Simulation summary

formula & symmetry & case & functional & remark & result \\
\hline
clean (0001) face of Al2O3 in the alpha phase & - & surface O atom (bonded to 2 Al, and to Si of the adsorbate; 0.2 Å above the adsorbate-free surface's top heavy atom) beside intact adsorbed trisilylamine, at a coverage of 0.73/nm² & r2SCAN on r2SCAN+rVV10 geometries & at best metastable, as a reacted form is lower & Bader charge of O (ground state) -1.67 e; Bader charge of O (with the core hole, counting its charge) -0.97 e \\
Ir(111), with a quarter layer of O in fcc hollows (2×2) & - & surface O atom (bonded to 2 Ir, and to Ru of the adsorbate; 0.4 Å above the adsorbate-free surface's top heavy atom) beside the adsorbed product of the step RuCp2 → Ru(C5H5)* + C5H5*, coverage 0.98 per nm² & r2SCAN on r2SCAN+rVV10 geometries & the product may have lower forms & Bader charge of O (ground state) -0.83 e; Bader charge of O (with the core hole, counting its charge) -0.65 e \\
α-quartz SiO2 & - & (Ge_{Si}–As_{Si}) defect complex, charge state -1 & r2SCAN meta-GGA & - & Bader charge of O (one atom 4.6 Å from the defect's centre) -1.63 e \\
bare Cu(111) & - & O atom (in MoO2; bonded to Mo) of the adsorbed product of the step MoO2Cl* → MoO2* + Cl* (earlier: MoO2Cl2 dissociates at its bond to Cl), coverage 1.14 per nm² & r2SCAN on r2SCAN+rVV10 geometries & the product may have lower forms & Bader charge of O (ground state) -0.83 e; Bader charge of O (with the core hole, counting its charge) -0.60 e; adsorbate's gain of Bader electrons with the core hole (which overstates the charge transfer) 0.93 \\
clean β-Si3N4(0001) slab & - & O atom (bonded to O, and to N of the surface) of intact adsorbed O2, at a coverage of 0.67/nm² & r2SCAN on r2SCAN+rVV10 geometries & the surface is metastable, as it has a lower form; at best metastable, as a reacted form is lower; less sure, as electrons probably drifted into a level that the hole pulls down & Bader charge of O (with the core hole, counting its charge) -0.12 e; adsorbate's gain of Bader electrons with the core hole (which overstates the charge transfer) 0.80 \\
amorphous HfO2 sandwiched between two W(110) electrodes & - & O atom (bonded to 2 Hf at 2.03 to 2.16 Å and 2 W at 2.17 Å; 1.6 Å into the amorphous HfO2 from the electrode's outer plane) in a stack & r2SCAN meta-GGA & one small model of the interface; the stack has a lower, rebuilt form & Bader charge of O (ground state) -1.30 e; gain of electrons on the atom with a core hole (in the bands within about 1 eV of the Fermi level) -0.06 \\
clean a-InGaZnO4 slab & - & surface O atom (bonded to Ga and In, and to Al of the adsorbate; 0.2 Å below the adsorbate-free surface's top heavy atom) beside reacted AlMe3 (split into C2H6Al (on O and Zn) and CH3 (on In)), at a coverage of 0.86/nm² & r2SCAN on r2SCAN+rVV10 geometries & one small patch, and a learned potential made the glass; other products may be lower & Bader charge of O (ground state) -1.42 e; Bader charge of O (with the core hole, counting its charge) -0.84 e \\
fluorinated wurtzite ZnO(10-10), with 11.9 F per nm² & - & O atom (in ClMoO2; bonded to Mo, and to Zn of the surface) of reacted MoO2Cl2 (split into ClMoO2 (on F, O and Zn) and Cl (on Zn)), at a coverage of 0.75/nm² & r2SCAN on r2SCAN+rVV10 geometries & the surface is metastable, as it has a lower form; other products may be lower; less sure, as electrons probably drifted into a level that the hole pulls down & Bader charge of O (with the core hole, counting its charge) -0.62 e; adsorbate's gain of Bader electrons with the core hole (which overstates the charge transfer) 0.38 \\
cubic Y2O3 & Ia-3 & interstitial H next to interstitial O, charge -1, atom: O with 4 Y at 2.18 to 2.31 Å and 1 O at 2.65 Å, 2.7 Å from the defect & r2SCAN meta-GGA & - & Bader charge of O (ground state) -1.44 e; change in the Bader charge of O (from the perfect crystal) 0.03 e \\
hydroxylated monoclinic HfO2(-111) surface (2.3 terminal OH/nm², 2.3 bridging OH/nm²) & - & O atom (bonded to C, and to Hf of the surface; O-C 1.18 Å, O-surface Hf 2.43 Å) of intact adsorbed CoCp(CO)2, at a coverage of 0.76/nm² & r2SCAN on r2SCAN+rVV10 geometries & a bond of the surface opens & Bader charge of O (ground state) -1.24 e \\
Al & Fm-3m & bound vacancy–oxygen pair, oxygen with 3 Al in its first coordination shell & r2SCAN meta-GGA & - & Bader charge of O -1.75 e; Bader volume of O 14.0 Å³ \\
pristine monoclinic ZrO2(-111) & - & surface O atom (bonded to 3 Zr, and to Hf of the adsorbate; 0.6 Å below the adsorbate-free surface's top heavy atom) beside the adsorbed product of the step Hf(NEtMe)4 → Hf(NEtMe)3* + NEtMe*, at a coverage of 0.75/nm² & r2SCAN on r2SCAN+rVV10 geometries & the product may have lower forms & Bader charge of O (ground state) -1.38 e; Bader charge of O (with the core hole, counting its charge) -0.84 e \\
argutite (GeO2) & - & Al_{Ge} defect, charge state -1 & r2SCAN meta-GGA & - & Bader charge of O (mean over 6 atoms 1.9 Å from the defect's centre) -1.38 e; Bader charge of Ge (mean over 2 atoms 2.8 Å from the defect's centre) 2.58 e; Bader charge of O (mean over 4 atoms 3.4 Å from the defect's centre) -1.29 e; Bader charge of Ge (mean over 3 atoms 3.4 Å from the defect's centre) 2.58 e \\
HfZrO4 & Pc & Al on Zr's site next to interstitial H, polar orthorhombic phase, Hf and Zr in alternate (001) planes, charge -2 & r2SCAN meta-GGA & - & Bader charge of O (one atom 3.6 Å from the defect's centre) -1.34 e; Bader charge of Zr (one atom 3.8 Å from the defect's centre) 2.62 e; Bader charge of O (one atom 3.8 Å from the defect's centre) -1.32 e; Bader charge of O (one atom 5.0 Å from the defect's centre) -1.29 e; Bader charge of Zr (one atom 6.2 Å from the defect's centre) 2.65 e \\
monoclinic Ga2O3 & - & C_{O} defect, charge 0, on the O site with 3 Ga at 1.84 to 1.94 Å, atom: O with 1 C at 1.62 Å and 3 Ga at 1.97 to 2.19 Å, 1.6 Å from the defect & r2SCAN meta-GGA & - & Bader charge of O (ground state) -1.15 e; change in the Bader charge of O (from the perfect crystal) 0.15 e \\
adsorbate-free Si(100) with buckled Si-Si dimers in a p(2×2) arrangement & - & O atom (bonded to N) of intact adsorbed N2O, at a coverage of 0.85/nm² & r2SCAN on r2SCAN+rVV10 geometries & at best metastable, as a reacted form is lower; less sure, as electrons probably drifted into a level that the hole pulls down & Bader charge of O (with the core hole, counting its charge) -0.36 e; adsorbate's gain of Bader electrons with the core hole (which overstates the charge transfer) 0.46 \\
(2×2)-O/Ru(0001) (0.25 ML, hcp hollow) & - & surface O atom (bonded to 3 Ru, and to Hf of the adsorbate; 0.2 Å above the adsorbate-free surface's top heavy atom) beside the adsorbed product of the step Hf(NMe2)4 → Hf(NMe2)3* + NMe2*, at a coverage of 0.99/nm² & r2SCAN on r2SCAN+rVV10 geometries & the product may have lower forms & Bader charge of O (ground state) -1.05 e; Bader charge of O (with the core hole, counting its charge) -0.74 e \\
Si2N2O & Cmc21 & interstitial H next to interstitial H, charge 0, atom: O with 2 Si at 1.62 Å, 2.3 Å from the defect & r2SCAN meta-GGA & - & Bader charge of O (ground state) -1.64 e; change in the Bader charge of O (from the perfect crystal) 0.00 e \\
O/TiN(111) (1 ML in bulk-continuation N sites, 1/3 of the O present as OH) & - & surface O atom (bonded to 3 Ti; accepting an H bond from N; 0.1 Å below the adsorbate-free surface's top heavy atom) beside reacted NEt3 (turned into C6H16N (with H from the slab, with no bond to the surface)), at a coverage of 1.08/nm² & r2SCAN on r2SCAN+rVV10 geometries & an idealized termination; other products may be lower; the hole is probably overscreened in this small cell & Bader charge of O (with the core hole, counting its charge) -0.83 e \\
rutile TiO2 & P42/mnm & Mg_{Ti} defect, charge state -2 & r2SCAN meta-GGA & - & Bader charge of O (mean over 6 atoms 2.0 Å from the defect's centre) -1.18 e; Bader charge of Ti (mean over 2 atoms 2.9 Å from the defect's centre) 2.33 e; Bader charge of O (mean over 4 atoms 3.5 Å from the defect's centre) -1.18 e; Bader charge of Ti (mean over 3 atoms 3.5 Å from the defect's centre) 2.33 e \\
bare (110)-oriented molybdenum surface & - & O atom (in C5O5W; bonded to C, and to 3 Mo of the surface) of the adsorbed product of the step W(CO)6 → W(CO)5* + CO*, at a coverage of 0.89/nm² & r2SCAN on r2SCAN+rVV10 geometries & the product may have lower forms & Bader charge of O (ground state) -1.18 e; Bader charge of O (with the core hole, counting its charge) -0.78 e; adsorbate's gain of Bader electrons with the core hole (which overstates the charge transfer) 0.80 \\
zircon-type HfSiO4 & - & Zn_{Hf} defect, charge state -2 & r2SCAN meta-GGA & - & Bader charge of O (mean over 4 atoms 2.1 Å from the defect's centre) -1.49 e; Bader charge of O (mean over 4 atoms 2.4 Å from the defect's centre) -1.49 e; Bader charge of Si (mean over 2 atoms 3.0 Å from the defect's centre) 3.22 e; Bader charge of Hf (mean over 4 atoms 3.5 Å from the defect's centre) 2.73 e; Bader charge of Si (one atom 3.6 Å from the defect's centre) 3.20 e \\